According to DFT (r2SCAN), tetragonal AgCu<sub>3</sub> (space group P4/nmm) has an ε<sub>2</sub>^inter(0.5 eV) of 38, an ε<sub>2</sub>^inter(0.75 eV) of 8.3, an ε<sub>2</sub>^inter(1 eV) of 3.0, an ε<sub>2</sub>^inter(1.25 eV) of 1.4, an ε<sub>2</sub>^inter(1.5 eV) of 0.87 and an ε<sub>2</sub>^inter(2 eV) of 5.6.
According to DFT (r2SCAN), orthorhombic Pd<sub>6</sub>Fe<sub>2</sub>Ti (space group Fmmm) has a principal component of the electric field gradient at the titanium site of 0.97 ×10²¹ V/m², a η<sub>Q</sub>(Ti) of 0.04, a magnitude of the Ti quadrupole coupling constant of 5.79 MHz, a frequency of the uppermost Ti NQR line of 1.24 MHz, a principal component of the electric field gradient at the iron site of 2.87 ×10²¹ V/m² and a η<sub>Q</sub>(Fe) of 0.11.